a parallel bilayer of GaS sliding from AbbA BccB to AbbA CaaC stacking, under a vertical pressure of 8 GPa, sites lettered from the bottom, anions in capitals | rev-vdW-DF2 (remark: not checked against measurements) | lattice constant (fixed at the monolayer value): 3.600 Å | change in the electrostatic potential jump, upper minus lower vacuum: 88.4 mV | switchable 2D polarization (half the absolute change in out-of-plane dipole moment per unit area): 0.391 pC/m | critical shear stress for interlayer sliding: 1576 MPa | 2D elastic tensor component C11 of one layer: 85.2 N/m | 2D elastic tensor component C12 of one layer: 19.5 N/m